DFT results

Task: estimate the PBEsol result for titanium monosilicide [Cmmm].
Answer: lowest optical-branch frequency at the BZ center (negative for an imaginary mode) 151.8 cm-1

Q: What does LDA give for SnPbSi6 [P-42m]?
A: The lowest optical-branch frequency at the BZ center (negative for an imaginary mode) is 55.15 cm-1.

Q: What does PBE give for ordered In0.5Al0.5P0.5Sb0.5 [P3m1]?
A: The lowest optical-branch frequency at the BZ center (negative for an imaginary mode) is 46.32 cm-1.

Q: What does PBEsol give for indium(III) nitride [F-43m] (under uniaxial strain of +1.5% in the [110] direction)?
A: The lowest optical-branch frequency at the BZ center (negative for an imaginary mode) is 441.5 cm-1.

Task: estimate the PBEsol result for copper chromium disulfide [R3m] (biaxially strained by +1% in the (0001) plane).
Answer: lowest optical-branch frequency at the BZ center (negative for an imaginary mode) 85.62 cm-1

Task: estimate the PBE result for fluorite-type PtIn2.
Answer: lowest optical-branch frequency at the BZ center (negative for an imaginary mode) 126.8 cm-1

Q: What does PET-MAD-S 1.6+D3(BJ) (machine-learned potential) give for antimony tritelluride [R-3m] (at 8 GPa)?
A: The lowest optical-branch frequency at the BZ center (negative for an imaginary mode) is 68.03 cm-1.

Task: estimate the PBE result for CrTaC2 [P4/mmm].
Answer: lowest optical-branch frequency at the BZ center (negative for an imaginary mode) 162.9 cm-1